DFT results

- RhPdPtSb [P4/nmm]: r2SCAN meta-GGA width of hyperbolic range 0.00 eV, mean interband ε2 from 800 to 2500 nm 33
- Mn₃CrSe₆ [R3]: r2SCAN meta-GGA nearest neighbours (Cr–Se) 2.53 Å, nearest neighbours (Mn–Se) 2.55 Å